Experimentally, unstrained PbO2 (β, P42/mnm) has an optical gap of 1.7 eV. HSE predicts that tetragonal PbO2 (lead dioxide) in I41/amd, tetragonal (-3% biaxial strain in the (100) plane) has a theoretical band gap of 1.01 eV.

HSE gives HfNi2Si2 in I4/mmm a density of states within about 0.2 eV of the Fermi level of 0.333 states/eV per atom.

DFT-LDA gives trigonal GeSnS2Te2 in P3m1, trigonal a density of states within about 0.2 eV of the Fermi level of 0.424 states/eV per atom.

PBEsol+DMFT predicts that AuRhO2 in R-3m has a largest lasting moment of a d shell in the paramagnet of 0.000 μB and a largest instantaneous moment of a d shell of 1.010 μB.

HSE predicts that half-Heusler TiIrSb has a lowest optical phonon at the zone centre (negative if imaginary) of 199.7 cm⁻¹.

GFN1-xTB (tight binding) predicts that hexagonal ordered Ge0.25Si0.75 in P-6m2, hexagonal has a lowest optical phonon at the zone centre (negative if imaginary) of 61.92 cm⁻¹.

r²SCAN+D3(BJ) predicts that Hf2TiTe6 in P-3m1 (+1% biaxial strain in the (0001) plane) has a volume of 29.9 Å³ per atom.

Measurements on TlI (CsCl type, Pm-3m) find a zone-centre TO phonon of 53 cm⁻¹ (infrared absorption). PBEsol+SOC predicts that rock-salt thallium iodide (remark: without LO-TO splitting) has a highest zone-center phonon of 53 cm⁻¹.